DFT results

Formula & Symmetry & System & Method & Remark & Result \\
\hline
Al3Ga2O8 & C2/m, #12 & -1% biaxial strain parallel to (010) & TASK & - & density of states within about 0.4 eV of the Fermi level 0.369 states/eV per atom \\
Ta3Co3Rh2 & Amm2 & - & HSE06 & - & density of states within about 0.4 eV of the Fermi level 0.435 states/eV per atom; highest zone-centre vibration of the computed cell 257.9 cm⁻¹; energy of mixing from Ta3Rh5 and Ta3Co5 in the Cmmm structure 27.74 meV/atom \\
AgSO4 & P-1, #2 & -1.5% biaxial strain parallel to (010) & AM05 & - & density of states within about 0.4 eV of the Fermi level 0.321 states/eV per atom \\
Nb2Ti6CN & Fm-3m, #225 & - & r2SCAN+SOC & - & density of states within about 0.4 eV of the Fermi level 0.748 states/eV per atom; energy of mixing from Ti3NbN and Ti3NbC in the Pm-3m structure -8.955 meV/atom \\
CeCoGe3 & Fmm2 & - & LDA & - & density of states within about 0.4 eV of the Fermi level 2.119 states/eV per atom \\
Lu6TeS12 & R-3, #148 & - & PBEsol & doubtful & density of states within about 0.4 eV of the Fermi level 0.271 states/eV per atom \\
Au5Cr & Pmmm, #47 & - & r2SCAN+rVV10 & - & density of states within about 0.4 eV of the Fermi level 0.312 states/eV per atom; largest spin moment on one atom 3.926 μB \\
Hf3N & P6322 & - & r2SCAN+SOC & - & density of states within about 0.4 eV of the Fermi level 0.450 states/eV per atom \\
Al5Ru & I4/mcm, #140 & at the lattice parameters of CoAl5 & r2SCAN+rVV10 & - & density of states within about 0.4 eV of the Fermi level 0.385 states/eV per atom \\
TiC & I4/mmm, #139 & - & BEEF-vdW & - & density of states within about 0.4 eV of the Fermi level 0.162 states/eV per atom \\
CdInMn & Pmmm, #47 & at the lattice parameters of MnInAl & PBEsol & - & density of states within about 0.4 eV of the Fermi level 0.724 states/eV per atom; highest zone-centre vibration of the computed cell 311.4 cm⁻¹; largest spin moment on one atom 2.335 μB \\
NbAuZn2 & Cmmm & - & PBEsol & - & density of states within about 0.4 eV of the Fermi level 0.408 states/eV per atom; highest zone-centre vibration of the computed cell 226.8 cm⁻¹ \\
RuCo3Sr8 & Pm-3m, #221 & - & HSE06 & - & density of states within about 0.4 eV of the Fermi level 0.480 states/eV per atom; spin polarisation near the Fermi level -3.15 %; largest spin moment on one atom 2.101 μB \\
AlW & P-1, #2 & at the lattice parameters of WPt & r2SCAN & - & density of states within about 0.4 eV of the Fermi level 0.463 states/eV per atom; Drude plasma energy (mean over directions) 6.517 eV; resistivity times mean free path, ρλ (mean over directions) 9.035 10⁻¹⁶ Ω m² \\
Nb2Ni4Al3Ge3 & I4/mmm & at 10 GPa & r2SCAN+rVV10 & - & density of states within about 0.4 eV of the Fermi level 0.303 states/eV per atom \\
TaNbW2B2 & Pm & - & PBEsol & - & density of states within about 0.4 eV of the Fermi level 0.407 states/eV per atom; highest zone-centre vibration of the computed cell 743.5 cm⁻¹ \\
Ta3Ti3C4Si2 & P3m1, #156 & - & HSE06 & - & density of states within about 0.4 eV of the Fermi level 0.293 states/eV per atom \\
In2TaF8 & C2/m, #12 & - & r2SCAN+rVV10 & - & density of states within about 0.4 eV of the Fermi level 0.051 states/eV per atom \\
AuK2Br3Cl & Amm2, #38 & - & optB88-vdW & doubtful: a missing or small moment may come from starting with too little spin, or none & density of states within about 0.4 eV of the Fermi level 0.308 states/eV per atom \\
MgHfIr2 & Immm & - & r2SCAN & - & density of states within about 0.4 eV of the Fermi level 0.168 states/eV per atom \\
HfTi4S4Se6 & P3m1 & -3.6% uniaxial strain along [1-100], other dimensions held & optB88-vdW & - & density of states within about 0.4 eV of the Fermi level 0.323 states/eV per atom \\
TaNbGa2 & Pm & - & HSE06 & - & density of states within about 0.4 eV of the Fermi level 0.205 states/eV per atom; highest zone-centre vibration of the computed cell 310.5 cm⁻¹; energy of mixing from NbGa and TaGa in the Cmcm structure -3.065 meV/atom \\
TaZrC2 & P-3m1, #164 & - & LDA & - & density of states within about 0.4 eV of the Fermi level 0.256 states/eV per atom \\
Al3Ga3P2Sb4 & P3m1, #156 & at the lattice parameters of Ga3Al3P2As4 & r2SCAN & - & density of states within about 0.4 eV of the Fermi level 0.040 states/eV per atom \\